Compound & Space group & Case & Functional & Remark & Result \\
\hline
4H-SiC & P63mc & Si on C's site next to Ti on Si's site, 4H polytype, charge -1, spin 1/2, on the quasi-cubic site of C and the quasi-cubic site of Si, about Cs symmetry, nucleus: Si with 3 Si at 2.17 Å and 1 Ti at 2.35 Å, part of the defect, 2.35 Å from the atom with the most spin & r2SCAN on HSE06 geometries & a mean over unlike nuclei or directions; the isotropic part lacks core polarization & isotropic hyperfine interaction with the ²⁹Si nucleus 24.2 MHz; anisotropic part b of the silicon-29 hyperfine interaction (where A∥ = a + 2b) 0.32 MHz \\
unpassivated (110) face of rutile-structured SnO2 & - & ordered monolayer of the carboxylic acid C13H23F3O2 (R-COOH → RCOO* + H*, R = 12,12,12-trifluorododecyl, H* on a surface anion) & BEEF-vdW on rev-vdW-DF2 geometries & this kind of calculation missed its lab check; sensitive to the slab's thickness; at one density or more, not every molecule is bonded to the surface; at one density or more, protons moved, so the layer isn't quite the equation's product & most favourable monolayer density in terms of energy per molecule (of 2.33, 3.11 and 4.66) 2.33 molecules/nm² \\
rutile GeO2 & - & nickel replacing germanium, spin-polarized, total moment 1 μB at charge state -1 and 2 μB at charge state -2 & hybrid DFT (HSE06) & such values missed their lab check & emission linewidth at 0 K for hole capture by the -2 charge state 0.63 eV \\
a free-standing (010) film of 6 cation layers cut from polar orthorhombic (Pca21) ZrO2 & - & polar axis c, with 2 HCl taken up on each face per 27 Å² cell & r2SCAN+rVV10 & not checked against measurements; the bare film is only metastable & average adsorption energy E_ads per HCl molecule, referenced to the clean slab (negative if favourable) -2.017 eV \\
N in-diffusion at Sc-terminated ScSi(010) & - & c shortest, b longest axis, 1.7 N nm⁻², surface minimum → subsurface minimum no more than 2.15 Å deep & r2SCAN+rVV10 + harmonic transition-state theory on rescaled rev-vdW-DF2 geometries and vibrations & not checked against measurements; run without spin, though it may be magnetic & decimal logarithm of the rate constant k in reciprocal seconds at 200 °C -5.0; decimal logarithm of the rate constant k in reciprocal seconds at 300 °C -1.9; decimal logarithm of the rate constant k in reciprocal seconds at 400 °C 0.3 \\
interstitial O near the interface of SiO2 on 4H-SiC(1-100) & - & 0.1 Å into the amorphous SiO2 from interface 2, bonded to 3 Si at charge +2, bonded to 2 Si at charge -2 & TASK & one site in one model; its rebonding leaves an atom further out short of a bond; its depth differs with its charge; the same calculation in HSE06 missed its lab check & U_eff = E(q+1) + E(q−1) − 2E(q) at q = -1 -0.17 eV \\
Fe-for-Ti substitution complexed with V_O at a tetragonal BaTiO3 180° DW (wall plane (100)) & - & with the a and b lattice parameters set to those of SrTiO3, net charge +1, defect at (0.5, 0.5, 0.5) and (0, 0.5, 0.5) in non-polar parent-cell coordinates, 65 Å² wall area per defect & PBEsol on r2SCAN+rVV10 geometries & not checked against measurements; uncorrected for its images' field, which can attract the wall & defect–domain-wall binding energy (positive = attractive) 0.040 eV; unsigned energy difference of the defect between the two domains 0.001 eV \\
amorphous HfSiO4 & - & reaction Si-O + HBr → Si-Br + H-O of one molecule with one Si-O bond, at one 1.6 Å bond picked for a low transition state and for a low product, with the attacked Si bonded to 4 O, and the leaving O to 2 Si at an angle of 130° to the bond & transition-state theory on r2SCAN+rVV10 & not checked against measurements; a learned potential made the glass; other bonds change too; may be several orders of magnitude too high; the search is unsure in glasses with a metal; the highest of 2 saddles; the attacked bond doesn't fully break; a higher saddle may lie on the way; no tunnelling or back reaction & log10 of the reaction rate per bond in s⁻¹ at 25 °C, in equilibrium with the gas at 1 bar -3.6 \\
C & Fd-3m & Be on C's site next to interstitial C, charge -1, spin 1/2, about C1 symmetry, nucleus: C with 4 C at 1.45 to 1.58 Å, 2.15 Å from the atom with the most spin & PBEsol on HSE06 geometries & this charge is never the stable one & A_iso(¹³C) 74.6 MHz; dipolar ¹³C hyperfine coupling constant T (A∥ = a_iso + 2T) 4.90 MHz; spin density integrated over the atom's Voronoi cell 0.042 electrons \\
HfN & Fm-3m & free-standing 1.05 nm diameter [110] nanowire, 24 atoms per repeat, as Hf12N12, 300 K, current along the wire, by projection on atomic spheres & DFT (r2SCAN) & magnetic here, unlike the bulk, perhaps spuriously & ballistic conductance projected onto the under-coordinated atoms, normalised to the total 67.0 % \\
AlH(CH3)2* → Al(CH3)2* + H* on Al/Co-terminated CoAl(110) with 6.6 preadsorbed CO per nm² & - & lateral cell area: 0.91 nm² & RPBE//rev-vdW-DF2 & only an estimate, as no saddle converged & intrinsic activation energy of the surface step, from the adsorbed reactant 0.23 eV; Ea of the reverse step, with the products adsorbed apart as the reference 0.85 eV; ETS relative to the gas-phase reactant -0.44 eV; change in transition-state energy from the clean surface, with both energies relative to the gas 1.36 eV \\
surface reaction CH3OH(ads) → CH2OH(ads) + H(ads) on Cp-covered Mo(321) (2.4 Cp nm⁻²) & - & lateral cell area: 1.67 nm² & r2SCAN+rVV10//rev-vdW-DF2 & not checked against measurements; the layer has a lower arrangement that the search missed & reaction energy with each species adsorbed separately -0.44 eV \\
gaseous Ta(CH3)(CO)4 & - & - & ωB97X-D3(BJ) & - & dipole moment μ 1.97 D \\
monolayer of In2Se2Te adopting the α-In2Se3 structure, layer sequence Te–In–Se–In–Se from top to bottom & - & AbBaC stacking (polar) at the polar form's lattice, energy zero at the polar form with the 4-fold metal below & DFT-PBEsol & not checked against measurements; rough, as the gap is nearly or fully closed; the gap closes away from the polar form, so it's sensitive to the k-mesh & ΔE relative to the polar phase 11.25 meV per 5-atom cell \\
P21/c Hf0.5Zr0.5O2 co-doped with 12.5% Y on the cation sublattice and 6.25% F on the anion sublattice & - & zero stress, one Hf14Zr14Y4O60F4 special quasirandom structure (SQS) & hybrid DFT (HSE06) & not checked against measurements & orientationally averaged ε∞ 4.19 \\
hydroxylated α-cristobalite SiO2(101) (single silanols, 4.9 OH/nm²) & - & band of the C-H stretch of CH bonded to two C and Ru (5 modes per cell) at the reacting site before the step O-Ru(C5H5)* + H2O → O-Ru(OH)* + CpH (earlier: RuCp2 binds at O-H and loses Cp as CpH), A_cell = 1.6 nm² & DFT-PBEsol & such values missed their lab check in r2SCAN+rVV10 & intensity-weighted centroid of the harmonic frequencies 3128 1/cm \\